DFT results

Crystal & Symmetry & Functional & Result \\
\hline
TeO2 (tellurium dioxide) & P-1 & DFT-r2SCAN & Fröhlich α (electrons) 2.32; electron polaron binding energy 139 meV; polaron mass for electrons 1.4 mₑ; dimensionless Fröhlich hole–phonon coupling constant 4.27; E_bind of the hole polaron 263 meV; polaron effective mass mp* (holes) 8.9 mₑ \\
AsP3Sn2Zn2 & C2 & DFT-r2SCAN & Fröhlich α (electrons) 0.080; electron polaron binding energy 3.1 meV; polaron mass for electrons 0.081 mₑ; dimensionless Fröhlich hole–phonon coupling constant 0.183; E_bind of the hole polaron 7.1 meV; effective LO phonon energy ħω_LO 39 meV \\